Simulation summary

Crystal; Symmetry; System; Theory; Result
Ga2Ag2Te3Se; C2; -; r2SCAN+rVV10; ΔEf -0.3 eV/atom
NiAs-type MgTe (10-10) surface; -; outermost layer Te, subsurface 2 Mg; r2SCAN+rVV10; calculated energy gap at the surface 1.38 eV
C12H12BN8Tl (100) surface; P-1; outermost layer Tl, subsurface H, from the bulk band edges; r2SCAN+rVV10; electron affinity χ 1.3 eV
AgYSe2 (001) surface; P-42_1m; outermost layer 2 Se, subsurface Y; DFT-r2SCAN; surface energy 0.5 J m-2